Simulation summary

Formula  Symmetry  Functional  Result  lab value
orthorhombic CsAgAlF$_{6}$  Pnma  r2SCAN  mean spins with what they induce (Ag) 1 μB  -
tetragonal Sr$_{3}$CoO$_{5}$  I4/mcm  r2SCAN+U  mean Bader basin volume (Sr) 16.3 Å³; mean Bader basin volume (Co) 8.7 Å³; mean Bader basin volume (O) 14.9 Å³  -
HfTiSi4  Amm2  r2SCAN  elastic constant (C11) 315 GPa; elastic constant (C12) 95.0 GPa; elastic constant (C13) 68.2 GPa; elastic constant (C22) 271 GPa; elastic constant (C23) 74.4 GPa; elastic constant (C33) 189 GPa  -
tetragonal VCrRhPt  I$\bar{4}$m2  r2SCAN  absorption of a small sphere in water (400 to 700 nm) 7.9 μm²/μm³; absorption of a small sphere in water (700 to 1350 nm) 3.8 μm²/μm³  -
orthorhombic FrCuO$_{2}$  Cmcm  r2SCAN shifted to the HSE06 gap  refractive index at long wavelengths 1.89; electronic permittivity 3.57; refractive index at 589 nm 1.97; birefringence at long wavelengths 0.461; birefringence at 589 nm 0.566; Abbe number 14  -
orthorhombic SiO$_{2}$  C222$_{1}$  r2SCAN  formation energy -3.01 eV per atom  SiO2 (phase not stated): formation enthalpy = -910.9 kJ/mol (298 K)
monoclinic CsH$_{4}$I$_{3}$  C2/m  r2SCAN+rVV10  nearest neighbours (H–H) 0.75 Å; nearest neighbours (I–I) 2.95 Å; nearest neighbours (Cs–H) 3.34 Å  -
orthorhombic Zr$_{3}$SnN  Cmcm  r2SCAN  resistivity times mean free path along worst axis 42.5 ×10⁻¹⁶ Ω m²  -